Simulation summary

rhombohedral HfZrC2 (#166), -2.4% biaxial strain in the (0001) plane by GGA-PBEsol => perpendicular strain ε_⊥ along the (0001) normal 1.414 %
WMo3S8 (P-6m2), +1% biaxial strain in the (0001) plane by PBE+D3(BJ) => perpendicular strain ε_⊥ along the (0001) normal -0.336 %
trigonal WSSe (#164), -2% biaxial strain in the (0001) plane by PBE+D3(BJ) => perpendicular strain ε_⊥ along the (0001) normal 0.709 %
WMo2ReS8 (P3m1), +2.4% biaxial strain in the (0001) plane by PBE+D3(BJ) => perpendicular strain ε_⊥ along the (0001) normal -0.989 %
Pt3Zn3Sn2 (P-6m2), -1.5% biaxial strain in the (0001) plane by GGA-PBEsol => perpendicular strain ε_⊥ along the (0001) normal 1.500 %
trigonal Mo2S2SeTe (#156), -0.5% biaxial strain in the (0001) plane by rVV10 => perpendicular strain ε_⊥ along the (0001) normal 0.251 %
InGaSeTe (R3m), +1.5% biaxial strain in the (0001) plane by PBE+D3(BJ) => perpendicular strain ε_⊥ along the (0001) normal -1.074 %
trigonal InGa3Te4 (#156), +1% biaxial strain in the (0001) plane by PBE+D3(BJ) => perpendicular strain ε_⊥ along the (0001) normal -0.583 %